Ta2Ir3Co3 (space group Pm) | PET-OMat-S (machine-learned potential) | formation energy: -0.46 eV/atom
FeNi4In5 (space group P4/mmm) | MACE-MPA-0 (machine-learned potential) | shear modulus (Hill average): 33.49 GPa | Young's modulus (Hill average): 91.22 GPa | elastic constant C11: 130.7 GPa | elastic constant C12: 100.7 GPa | elastic constant C13: 100.6 GPa | elastic constant C33: 125.9 GPa
Rb2Pt3S4 (space group Fmmm), -1% biaxial strain in the (001) plane | LDA | calculated smallest direct gap: 1.310 eV
AgCd2InS4 (space group I-42m) | PBEsol | bulk modulus: 62 GPa
Hf4Mo (space group R-3m), constrained to the Ta4Mo lattice | HSE06 | density of states within about 0.2 eV of the Fermi level: 0.547 states/eV per atom | shear modulus (Hill average): 80.17 GPa | Young's modulus (Hill average): 214.6 GPa | elastic constant C11: 315.9 GPa | elastic constant C12: 159.4 GPa | elastic constant C13: 161.9 GPa
Sc2In2P3F3 (space group C2) | GW (G0W0 from r2SCAN) | median energy of the optical transitions: 4.497 eV
Lu5TiZn6 (space group Immm) | PBEsol | bulk modulus: 80 GPa
Sr8AuN4 (space group R-3m) | MACE-MPA-0 (machine-learned potential) | formation energy: -0.62 eV/atom